* fresnoite (Ba₂TiSi₂O₈): r2SCAN hydrostatic piezoelectric strain constant 5.6 pC/N, minimum principal strain per unit electric field along the polar axis -1.0 pC/N, maximum shear piezoelectric coefficient 44.0 pC/N, k²_max (thickness-shear mode) 25.5 %
* K2GeF6 (P63mc): r2SCAN hydrostatic piezoelectric strain constant 4.1 pC/N, minimum principal strain per unit electric field along the polar axis 1.2 pC/N, maximum shear piezoelectric coefficient 2.4 pC/N, k²_max (thickness-shear mode) 0.2 %
* RbZn2Cl5 (P31m): r2SCAN+rVV10 hydrostatic piezoelectric strain constant 13.4 pC/N, minimum principal strain per unit electric field along the polar axis -1.9 pC/N, maximum shear piezoelectric coefficient 16.4 pC/N, k²_max (thickness-shear mode) 4.6 %
* KCaCoH₆ (#216): r2SCAN hydrostatic piezoelectric strain constant 0.0 pC/N, maximum shear piezoelectric coefficient 31.1 pC/N, k²_max (thickness-shear mode) 19.0 %